At the PBEsol ΔSCF on r2SCAN+rVV10 geometries level, a C atom (bonded to H, C and 2 Co) of intact adsorbed dicobalt hexacarbonyl tert-butylacetylene on bare Ge(100) p(2×2) surface with tilted dimers (θ = 0.78 nm⁻²) (remark: not checked against measurements; partly dissociated, with a bond stretched by over 18%; less sure, as electrons probably drifted into a level that the hole pulls down) shows a core-level C 1s binding-energy shift (relative to C bonded to H, C and 2 Co in gaseous CCTBA) of -1.55 eV. According to HSE06 ΔSCF on r2SCAN+rVV10 geometries, a C atom (in C8H23OSb2Si2; bonded to 3 H and Si; one of 6 alike) of the adsorbed product of the step O-Sb(OEt)2* + Sb(SiMe3)3 → O-Sb(OEt)(Sb(SiMe3)2)* + SiMe3(OEt) (earlier: Sb(OEt)3 binds at O-H and loses OEt as EtOH) on α-cristobalite SiO2(101) with 4.9 single silanols per nm² (coverage 0.61 per nm²) (remark: not checked against measurements; the product may have lower forms; less sure, as electrons probably drifted into a level that the hole pulls down) has a core-level C 1s binding-energy shift (relative to C bonded to 3 H and Si in gaseous Sb(SiMe3)3) of 0.32 eV.